Calculated properties

Crystal  Symmetry  Theory  Magnetization M [μB per atom]
La4Rh3  I-43d  r2SCAN+rVV10  0.00
MoRu3  No. 187  LDA  0.00
Cu2Li5Si2  No. 164  r2SCAN  0.00
BaLa4Ag5  P4/mmm  r2SCAN  0.00
GeO6Te2  No. 14  HSE06+D3  0.00
LaN2Ti  No. 59  r2SCAN  0.00
Ca2LaGe4  Immm  r2SCAN  0.00
Ni2Sn2Th  No. 129  r2SCAN  0.00
AlFe5Ga2  No. 139  r2SCAN  1.52
CuSn3Ti5  No. 193  r2SCAN  0.26
gamma-CuTi  -  r2SCAN+rVV10  0.00
Hf5Sb3  No. 62  PBEsol  0.00
CuSiY2  No. 38  LDA  0.00
CsCu3Lu2Se5  No. 63  r2SCAN  0.00
F48Mo7W  No. 229  HSE06+D3  0.00
C6FeN6Sn2  No. 147  r2SCAN+rVV10  0.00